First-principles data

formula, system, theory, bond length averaged over the stretching bonds [Å]
α-cristobalite SiO2(101) surface with 4.9 single silanol groups per nm², "band of the Si-O stretch of OH bonded to Si (mixed with the bend of OH bonded to Si; motion of the slab's own bonds; 6 modes per cell) at the reacting site before the step Mo(CO)6 → Mo(CO)5* + CO, 1.6 nm² per periodic cell", PBEsol, 1.641